First-principles data

When a PtSSe (S-Pt-Se from the bottom) on HfS2 bilayer midway between AbC AbC and AbC BcA stacking (stacking written from the bottom layer up, anion sites capitalized, lattice mismatch fully accommodated by strain) is calculated with r²SCAN+rVV10 (remark: not checked against measurements), the energy relative to AbC AbC stacking is 27.05 meV per unit cell, the interlayer spacing between the facing atomic planes is 3.115 Å and the electrostatic potential step (vacuum above minus below) is 679.1 mV.
We ran r²SCAN+rVV10 on an AbC CaB-derived HfSSe/ZrS2 bilayer with the upper HfSSe layer translated by 5/12 of the long diagonal, Se-Hf-S from the bottom (bottom-up stacking notation with anions in capitals, lattice-matched by strain, the AbC AbC registry lies at 1/3) (remark: not checked against measurements) and found that its energy relative to AbC AbC stacking is 11.51 meV per unit cell, its interlayer spacing between the facing atomic planes is 3.133 Å and its electrostatic potential step (vacuum above minus below) is 75.2 mV.
We ran HSE06-D3(BJ) on r²SCAN+rVV10 geometries on a PtSSe (Se-Pt-S from the bottom) on PtSe2 bilayer in AbC BcA stacking (stacking written from the bottom layer up, anion sites capitalized, lattice mismatch fully accommodated by strain) (remark: not checked against measurements; sensitive to the layer spacing, which this method didn't relax) and found that its energy relative to AbC AbC stacking is 46.74 meV per unit cell.
We ran DFT (LDA) on parallel CdI2-type ZnBr2-on-ZrS2 bilayer, AbC BcA stacked (stacking written from the bottom layer up, anion sites capitalized, lattice mismatch fully accommodated by strain) (remark: not checked against measurements) and found that its energy relative to AbC AbC stacking is 16.38 meV per unit cell, its interlayer spacing between the facing atomic planes is 3.060 Å, its electrostatic potential step (vacuum above minus below) is 69.2 mV, its interlayer shear mode of rigid layers is 11.9 cm-1 and its interlayer breathing mode of rigid layers is 33.7 cm-1.
We ran r²SCAN+rVV10 on a ZrSSe (S-Zr-Se from the bottom) on PtSe2 bilayer in AbC BcA stacking (stacking written from the bottom layer up, anion sites capitalized, lattice mismatch fully accommodated by strain) (remark: not checked against measurements) and found that its energy relative to AbC AbC stacking is 16.70 meV per unit cell, its interlayer spacing between the facing atomic planes is 3.114 Å, its electrostatic potential step (vacuum above minus below) is -109.7 mV, its interlayer shear mode of rigid layers is 13.1 cm-1, its interlayer breathing mode of rigid layers is 29.4 cm-1 and its electron transfer from the lower layer to the upper is 1.44 ×10¹² cm⁻².
We ran r²SCAN+rVV10 on an AbC CaB-derived ZrSSe/SnSe2 bilayer with the upper ZrSSe layer translated by 7/12 of the long diagonal, S-Zr-Se from the bottom (bottom-up stacking notation with anions in capitals, lattice-matched by strain, the AbC AbC registry lies at 1/3) (remark: not checked against measurements) and found that its energy relative to AbC AbC stacking is 19.01 meV per unit cell, its interlayer spacing between the facing atomic planes is 3.211 Å and its electrostatic potential step (vacuum above minus below) is -72.2 mV.